GGA-PBEsol run on W cluster with 6 atoms on Ir(111), most favorable adsorption geometry found, cluster unreacted with the surface (remark: the same calculation in r2SCAN+rVV10 missed its lab check; a larger cell may hold a lower, longer shape) finished: cluster binding energy per atom vs. separated adatoms on the surface (positive = bound) = 0.45 eV, detachment energy of one atom to an isolated adatom = 0.69 eV, E/atom above the bulk metal = 1.28 eV, average binding energy per atom of the supported cluster, free-atom reference (positive = bound) = 7.87 eV, splitting energy into 4-atom + 2-atom adsorbed clusters = 1.75 eV, splitting energy into 3-atom + 3-atom adsorbed clusters = 0.91 eV
ωB97M-V//r2SCAN+rVV10 run on fluorinated monoclinic ZrO2(-111), with 18.0 F per nm², reaction Zr(NH3)2* + 4 F* → Zr vacancy + ZrF4(NH3)2(g) at a top Zr atom (originally bonded to already come out onto the surface, 6.4 Å from its site, and has 6 F), in a rebuilt form of the surface, 1.33 nm² cell (remark: not checked against measurements; includes a rearrangement of the surface; the surface has many rebuilt forms, and lower ones may exist; the surface is metastable, as it has a lower form) finished: desorption energy of the volatile etch product = 3.57 eV
RPBE//rev-vdW-DF2 run on reaction Al(iPr-amd)(C2H5)* → Al(iPr-amd)* + C2H5* on Al-terminated θ-CuAl2(001), iPr-amd: N,N'-diisopropylacetamidinate (remark: this method puts whole depositions too far uphill) finished: reaction energy at infinite separation of the adsorbed species = 0.23 eV
RPA@r2SCAN on r2SCAN+rVV10 geometries run on AlN (wurtzite, P6_3mc), (0001) epitaxial film, biaxial strain of +2%, spatially uniform P reversal passing through hexagonal BN-like layers (remark: not checked against measurements) finished: ferroelectric switching barrier = 287.3 meV per formula unit
HSE06 on r2SCAN geometries run on amorphous phase of In-Ga-Zn-O with 5:1:6 cation stoichiometry, O atom (bonded to 3 In and 1 Zn; 2.66 Å from the defect) at an O vacancy (charge +2; the missing O was bonded to 1 In and 3 Zn; nearest metals Zn at 2.0 Å, In at 2.3 Å, Zn at 2.4 Å, Zn at 2.5 Å and In at 3.6 Å) (remark: such values missed their lab check; a learned potential made the glass) finished: electric quadrupole coupling constant C_Q of the O-17 nucleus = 1.87 MHz
optB88-vdW//rev-vdW-DF2 run on elementary step CH2OH* → CH2* + OH* on Ni-terminated δ-phase Ni2Si(100) (b < a < c setting) (remark: not checked against measurements) finished: reaction energy at infinite separation of the adsorbed species = -0.73 eV
r2SCAN-D4//PBE0-D3(BJ) run on gas-phase reaction [ZnMe(SH)]2 → 2 ZnMe(SH) (remark: not checked against measurements) finished: heat of dissociation at 298 K = 79.6 kJ/mol
rev-vdW-DF2 run on bare Cu(100), ordered monolayer of the phosphonic acid C18H39O3P (R-PO(OH)2 → RPO3* + H2, R = octadecyl), 3.94 molecules per nm², 1 per cell (remark: this kind of calculation missed its lab check) finished: monolayer thickness (top atom of the uncoated surface to top atom of the molecules, excluding H) = 19.4 Å
a collision-limit estimate on CCSD(T)//PBE0-D3(BJ) run on gas-phase reaction HfCp2(OEt)2 → HfCp2(OEt) + OEt (remark: not checked against measurements) finished: log10 k_∞ (s⁻¹), upper bound, 200 °C = -26.8, log10 k_∞ (s⁻¹), upper bound, 300 °C = -18.4, log10 k_∞ (s⁻¹), upper bound, 400 °C = -12.6
PBEsol on HSE06 geometries run on diamond cubic Si (Fd-3m), Ge on Si's site next to N on Si's site, charge 0, spin 1/2, about C3v symmetry, nucleus: Si with 4 Si at 2.35 to 2.36 Å, 7.6 Å from the atom with the most spin, mean of 3 alike (remark: sensitive to the k-mesh; the isotropic part lacks core polarization) finished: isotropic hyperfine constant a(²⁹Si) = -6.12 MHz, anisotropic HF interaction constant b for ²⁹Si (defined by A∥ = a + 2b) = -0.89 MHz
HSE06 on r2SCAN geometries run on amorphous Ga-Zn-O with Ga:Zn = 2:1, Ga atom (bonded to 4 O at 1.82 to 1.86 Å) (the lower in coupling of 2 such), sample 1, generated by quenching, no defect introduced (remark: such values missed their lab check; a learned potential made the glass) finished: C_Q (e²qQ/h) of ⁷¹Ga = -6.3 MHz
r2SCAN+rVV10 run on Ta(NMe2)5 adsorbed on bare Co(0001), coverage 0.68 × 10¹⁴ cm⁻², molecular state (remark: this method missed its lab check) finished: adsorption energy (negative if bound) = -1.31 eV
r²SCAN run on amorphous phase of In-Ga-Zn-O with 3:1:1 cation stoichiometry, O atom (bonded to 1 In, 2 Ga and 1 Zn; 3.20 Å from the defect) at an O vacancy holding two H (charge +2; as one H on metal and a hydroxyl; the missing O was bonded to 3 In and 1 Ga; nearest metals Ga at 1.7 Å, In at 2.3 Å, In at 2.6 Å, In at 2.9 Å and In at 3.3 Å) (remark: not checked against measurements; a learned potential made the glass; without the cell's charged background, about 0.2 eV higher per unit of positive charge; with the core hole its sign may differ) finished: O 1s BE shift (initial state only) vs. mean O BE of the defect-free film = 0.82 eV, ΔE_B(O 1s, initial state) with respect to the same site in the defect-free cell = -0.12 eV
DD-r2SCAN run on 4H-SiC (P63mc), interstitial O next to interstitial O, in its lowest form at each charge (remark: not checked against measurements) finished: (2-/0) level relative to the valence band maximum = 2.45 eV, pressure coefficient of ε(0/-2) − E_V = 4 meV/GPa, d[E_C − ε(0/-2)]/dP = -1 meV/GPa
LAK on r2SCAN geometries run on amorphous InGaZnO4 with a low mass density of 4.75 g cm⁻³, Zn atom (bonded to 4 O; 3.67 Å from the defect) at an O vacancy (charge 0; the missing O was bonded to 1 In, 2 Ga and 1 Zn; nearest metals Ga at 1.6 Å, In at 2.1 Å, Ga at 2.2 Å, Zn at 2.5 Å and Ga at 2.9 Å) (remark: such values missed their lab check; a learned potential made the glass) finished: ⁶⁷Zn C_Q = 16.3 MHz
HSE06 on r2SCAN geometries run on amorphous phase of In-Ga-Zn-O with 4:1:1 cation stoichiometry, O atom (neighbours Ga at 1.86 Å (which has 4 O), Ga at 1.99 Å (4 O), In at 2.05 Å (4 O); 2.4 Å from the defect) at an O vacancy holding two H (charge 0; as two H on metals; the missing O was bonded to 3 In and 1 Ga; nearest metals In at 2.2 Å, In at 2.2 Å, In at 2.2 Å, Ga at 2.3 Å and In at 3.1 Å) (remark: such values missed their lab check; a learned potential made the glass) finished: electric quadrupole coupling constant C_Q of the O-17 nucleus = 4.74 MHz, EFG asymmetry parameter η = 0.28
CCSD(T)//PBE0-D3(BJ) run on gas-phase reaction AlMe2F → AlMe2 + F (remark: not checked against measurements) finished: bond dissociation energy at 298 K (as an enthalpy) = 672.9 kJ/mol
r2SCAN+rVV10 run on polar orthorhombic (Pca21) ZrO2 with Gd on 6.25% of the cation sites and compensating vacancies on 1.56% of the O sites, clamped to the polar phase's (001) plane at -1% biaxial strain, in its own lowest orientation, one quasi-random Zr30Gd2O63 cell finished: ECN of Gd = 6.9, mean bond length of gadolinium atoms = 2.317 Å, ECN of Zr = 6.6, mean bond length of zirconium atoms = 2.136 Å, ECN of O = 3.4, mean bond length of oxygen atoms = 2.141 Å
DD-RSH-CAM run on monoclinic HfO2, Au_{Hf} defect finished: E_ZPL (hole capture, initial charge -2) = 3.83 eV, E_rel (h⁺ capture at q = -2) = 1.38 eV, mean phonon energy of the q → q + 1 hole-capture transition with q = -2 = 65 meV, S (Huang–Rhys, lower bound) for h⁺ capture at q = -2 = 21.1, classical NMP hole-capture barrier (initial charge state -2) = 1.10 eV, photoluminescence peak energy for radiative recombination of a valence-band hole with the defect in charge state -2 = 2.46 eV
rev-vdW-DF2 run on formation of one Zn adatom and one surface-bound acac ligand from Zn(acac) adsorbed on Rh(111), acac: acetylacetonate finished: TS Zn···O distance (bond cleavage) = 2.79 Å, absolute value of the transition-state imaginary frequency, frozen slab = 27 cm⁻¹, q_ads(TS), net Bader charge = -0.42 e, change in forward activation energy on including zero-point energy = -0.05 eV
r2SCAN+rVV10 run on tetragonal HfO2:Ga,Nb (P42/nmc, 12.5% Ga and 12.5% Nb relative to all cations), zero external stress, random alloy modelled by one Hf24Ga4Nb4O64 SQS (remark: this method missed its lab check; the tetragonal cell is distorted, and is tetragonal only on average) finished: energy difference from the polar Pca2_1 phase, E − E(Pca2_1) = -1.5 meV per formula unit
PBEsol ΔSCF on r2SCAN+rVV10 geometries run on Mo(110), with half a layer of O in threefold hollows (2×1), Si atom (bonded to 3 H and N; Si-N 1.75 Å) of intact adsorbed trisilylamine, coverage 0.89 per nm² (remark: its lab check passed, but had no case like this; at best metastable, as a reacted form is lower) finished: Si 2p3/2 core-level binding energy (CLBE, Fermi-level reference, aligned to one measured peak) = 101.14 eV
binary-encounter-Bethe (BEB) theory on Hartree-Fock orbitals with an ωB97M-V threshold run on gaseous Mo(C6H6), name: (benzene)molybdenum (remark: not checked against measurements; Hartree-Fock's electronic state may differ from DFT's) finished: total electron ionization (EI) cross-section maximum = 22.5 Å², electron kinetic energy at the ionisation cross-section peak (E_peak) = 64 eV
binary-encounter-Bethe (BEB) theory on Hartree-Fock orbitals with an ωB97M-V threshold run on gaseous ZrCl(NH2), name: amidochlorozirconium (remark: not checked against measurements; Hartree-Fock's electronic state may differ from DFT's; a ground state's spin is unsure) finished: total electron-impact ionization cross section at 8 eV = 0.344 Å², total electron-impact ionization cross section at 10 eV = 0.932 Å², total electron-impact ionization cross section at 12 eV = 1.57 Å², total electron-impact ionization cross section at 15 eV = 3.22 Å², total electron-impact ionization cross section at 20 eV = 5.74 Å², total electron-impact ionization cross section at 30 eV = 8.66 Å²
PBEsol on HSE06 geometries run on wurtzite ZnO, (V_{Zn} + Li_{Zn}) complex, charge -2, spin 1/2, about C1 symmetry, nucleus: Zn with 4 O at 1.93 to 1.99 Å, 3.48 Å from the atom with the most spin (remark: the isotropic part lacks core polarization) finished: ⁶⁷Zn isotropic hyperfine interaction A_iso = -3.21 MHz, axial component (A∥ − A_iso)/2 of the ⁶⁷Zn hyperfine tensor = 0.17 MHz
PBE0-D3(BJ)//ωB97X-D3(BJ) run on the gas-phase dissociative ionization e⁻ + GaH3(thf) → GaH3 + THF⁺ + 2 e⁻, thf: tetrahydrofuran (remark: not checked against measurements) finished: 0 K thermochemical threshold energy = 9.74 eV
r2SCAN + Boltzmann transport with a constant mean free path run on ZrCuSi (zirconium copper silicide) (Pnma), r2SCAN-relaxed structure, b < a < c (remark: this method missed its lab check) finished: initial slope dρ_H/dB of the ordinary Hall resistivity for B ∥ a at 295 K (negative if electron-like) = 3.46 ×10⁻¹⁰ m³/C, ordinary low-field Hall coefficient R_H for B ∥ b at 295 K (negative for electrons) = 3.90 ×10⁻¹⁰ m³/C, ordinary weak-field Hall coefficient at 295 K with the field along the c axis (negative for electron-like carriers) = 1.17 ×10⁻¹⁰ m³/C, direction-averaged ordinary low-field Hall coefficient R_H at 295 K (negative for electrons) = 2.84 ×10⁻¹⁰ m³/C
rev-vdW-DF2//r2SCAN+rVV10 run on initially unpassivated, dimerized diamond (100) in the symmetric (2×1) structure, after adsorbing 4.0 fluorine atoms per nm², removal of one surface atom as CF(g), periodic surface cell, 1.01 nm² in area (remark: not checked against measurements; an upper bound; its electronic state is in doubt; r2SCAN+rVV10's magnetism here may be an artefact) finished: E_rem, lowest value among the sites found, any ligands sourced from the surface = 8.53 eV
HISS run on zinc-blende SiGe, Nb_{Si} defect, ordered-alloy cell, N↑ − N↓ equivalent to 0 μB with defect charge +1 and 1 μB with defect charge 0 (remark: one vibration describes it poorly; one charge would lose its carrier to a band; such barriers missed their lab check, and real ones can be far lower) finished: classical activation energy for hole capture at charge 0, from the CC diagram = 0.22 eV
r2SCAN with a full core hole run on amorphous In-Ga-Zn oxide (In:Ga:Zn = 10:1:1), O atom (neighbours Ga at 1.86 Å (which has 4 O), In at 2.05 Å (5 O), In at 2.28 Å (6 O), In at 2.57 Å (6 O); 2.08 Å from the defect) at an O vacancy (charge +2; the missing O was bonded to 2 In and 1 Ga; nearest metals In at 2.0 Å, In at 2.2 Å, Ga at 2.3 Å, In at 3.6 Å and Zn at 3.8 Å), 1 eV broadening, energy scale calibrated to ZnO's measured peak (remark: such values missed their lab check; a learned potential made the glass; includes a lasting rearrangement of the glass) finished: O K-edge onset energy (σ = 0.25 Mb) = 531.26 eV, normalized first moment of the O K-edge XAS spectrum over 528–548 eV = 538.50 eV, O K-edge XAS peak position (1st of 3 peaks) = 534.6 eV, E_peak (O K-edge XAS, 2nd of 3 peaks) = 538.8 eV, oxygen K-edge NEXAFS peak position (3rd peak out of 3) = 545.3 eV
r2SCAN+rVV10 run on layered hexagonal phase of GaN containing magnesium at 12.5% and titanium at 12.5% of the cation sites, constrained to stay flat, zero external stress, random alloy modelled by one Ga36Mg6Ti6N48 SQS finished: V per cation = 22.27 Å³, c/a ratio = 1.358
r2SCAN ΔSCF on r2SCAN+rVV10 geometries run on RuAl(110) (clean surface), O atom (in C10H9Co2O4; bonded to C, and to Ru of the surface) of reacted dicobalt hexacarbonyl tert-butylacetylene (split into C10H9Co2O4 (on Al and Ru), 2 × CO (on Ru) and H (on Ru)), adsorbate coverage of 1.00 per nm² (remark: not checked against measurements; other products may be lower) finished: core-level O 1s binding-energy shift (relative to O bonded to C in gaseous CCTBA, after adding the adsorbate-free surface's work function) = -3.94 eV, initial-state part of the O 1s shift (relative to O bonded to C in gaseous CCTBA, after adding the adsorbate-free surface's work function) = -0.96 eV, final-state (screening) part of the O 1s shift (relative to O bonded to C in gaseous CCTBA, after adding the adsorbate-free surface's work function) = -2.98 eV